Within r2SCAN meta-GGA, K4Ta4Si3O18 [P-43m] is found to have an atomic volume of 13.7 Å3/atom.

Within r2SCAN meta-GGA, hexagonal CaAuSi [P6$_{3}$/mmc] is found to have an E$_{form}$ of -0.71 eV per atom.

cubic Mg$_{2}$PtCu [Fm$\bar{3}$m] was studied in DFT (PBEsol), where its atomic volume equals 15.2 Å3/atom.

AlB2-type ZrB$_{2}$ [P6/mmm] was studied in r2SCAN meta-GGA, where its mass per unit volume equals 6.07 g/cm^3, its cohesive energy E$_{c}$ equals 7.09 eV per atom and its density of states at the Fermi energy equals 0.09 per eV per atom. In experiments on it, the density is 6.1 g/cm³ (pore-free) and the cohesive energy is 484.15 kcal/mol (derived from the formation enthalpy).